Calculations on In4AlP3SbAs [Cc] (P1 order with 100% unlike pairs) with r2SCAN meta-GGA yield a formation energy of -0.36 eV per atom.

Calculations on ZrW2AlC2 [P6_3/mmc, hexagonal] (same cell size and shape as TiW2AlC2) with DFT (PBEsol) yield a density of states within about 0.4 eV of the Fermi level of 0.392 states/eV per atom.

Calculations on ordered Sn0.25Si0.75O2 [C2, monoclinic] (ε_biax = +3% in the (001) plane) with DFT (PBEsol) (remark: doubtful: the cell's symmetry or starting geometry may have kept it from a lower structure) yield a static dielectric constant of 4.7.

With HSE06+D3, we obtain for C6FI2N3O6 [C2, monoclinic] (+2% uniaxial deformation along [001]) a calculated band gap of 3.18 eV.

Calculations on H6VO3F3 [R3m, rhombohedral] (at a pressure of 1.5 GPa) with r2SCANh yield a largest spin moment on one atom of 1.868 μB.

Calculations on Pd3CuSn2Sb6 [R-3, rhombohedral] with BEEF-vdW yield a formation energy of -0.16 eV per atom.

Calculations on HfTiS3Se [Pm, monoclinic] (ε_biax = +0.5% in the (100) plane) with rev-vdW-DF2 yield an energy relative to the unstrained cell of 0.374 meV/atom and a mean in-plane stress, positive in tension of 0.761 GPa.

With PET-OMat-S (machine-learned potential), we obtain for Ta5Fe4Co [P4/mmm, tetragonal] a formation energy of -0.15 eV per atom.

Calculations on La3Ru2Ge3 [C2/m, monoclinic] with r2SCAN+SOC yield a formation energy of -0.68 eV per atom.

With rev-vdW-DF2, we obtain for CrSiO3 [Pmma, orthorhombic] (magnetic ordering: 120° spiral) a mean distance to the nearest neighbour of 1.712 Å.

With MACE-MPA-0 (machine-learned potential), we obtain for ZnPbO3 [R32, rhombohedral] (71% unlike-species pairs, R32 ordering) a volume of 12.8 Å³ per atom.

Calculations on Hf3SiO [Cmcm, orthorhombic] with SCAN+rVV10 yield a calculated band gap of 0.00 eV.

With DFT (PBEsol), we obtain for RhB2 [Pmmn, orthorhombic] a density of states within about 0.2 eV of the Fermi level of 0.472 states/eV per atom.

With r2SCAN meta-GGA, we obtain for InGa4NAs4 [R3m, rhombohedral] a lattice constant a of 3.918 Å, a lattice constant c of 47.85 Å, a density of 5.541 g/cm³ and a mean distance to the nearest neighbour of 2.316 Å.

Calculations on Mn2Ru3Zn [P-3m1, trigonal] with r2SCAN meta-GGA (remark: doubtful) yield a magnetic moment of 0.86 μB per atom.

With PET-MAD-S 1.6 (machine-learned potential), we obtain for Ge2Mg2S3Te [Cm, monoclinic] a shear modulus (Hill average) of 28.43 GPa, a Young's modulus (Hill average) of 71.00 GPa, a Poisson's ratio (Hill average) of 0.248, a longitudinal speed of sound in a polycrystal of 4.618 km/s, a transverse speed of sound in a polycrystal of 2.672 km/s and an elastic Debye temperature of 316.2 K.

With DFT (PBEsol), we obtain for Mn3In2Si [Cmmm, orthorhombic] a formation energy of 0.10 eV per atom.

Calculations on Mg2Zn5STe6 [Cm, monoclinic] with r2SCAN meta-GGA yield an electron effective mass of 0.18 electron masses.

Calculations on Sr2PtH4 [I4/mmm, tetragonal] with HSE06 hybrid DFT yield a formation energy of -0.67 eV per atom.

With DFT (PBEsol), we obtain for Na2TlNbO4 [I-42m, tetragonal] a formation energy of -2.02 eV per atom.

With DFT (PBEsol), we obtain for TiNi2Al [P4/mmm, tetragonal] a density of states within about 0.2 eV of the Fermi level of 0.867 states/eV per atom and a mean Fermi velocity of 3.121 10⁵ m/s.

Calculations on Bi2Ge3O9 [P6_3/m, hexagonal] (ε_biax = -3.6% in the (11-20) plane) with r2SCAN0 yield a calculated band gap of 5.49 eV.

Calculations on Cr2Au3Cu [P4/mmm, tetragonal] with r2SCAN meta-GGA (remark: not the ground state) yield a density of states within about 0.2 eV of the Fermi level of 0.482 states/eV per atom, a spin polarisation near the Fermi level of 26.64 % and a largest spin moment on one atom of 3.835 μB.

Calculations on Al5NAs2Bi2 [R3m, rhombohedral] with DFT (PBEsol) yield a formation energy of -0.05 eV per atom.